bare Rh(111), surface Rh atom (bonded to 9 Rh, and to O of the adsorbate; 0.1 Å above the adsorbate-free surface's top heavy atom) beside reacted MoOCl4 (split into Cl2MoO (on Rh) and 2 × Cl (on Rh)), coverage 1.01 per nm²; r2SCAN on r2SCAN+rVV10 geometries (remark: other products may be lower); Bader charge of Rh (ground state): 0.10 e; Bader charge of Rh (with the core hole, counting its charge): -0.03 e
single interstitial Rh atom in a-As₂Se₃, charge state +1, averaged over cells; r2SCAN meta-GGA (remark: a learned potential made the glass); Bader charge of Rh (at the transition state of migration): 0.15 e; net spin moment (at the transition state of migration): 0.0 μB; distance from Rh to its nearest atom (at the transition state of migration): 2.38 Å; strain energy of the glass (at the transition state of migration): 1.46 eV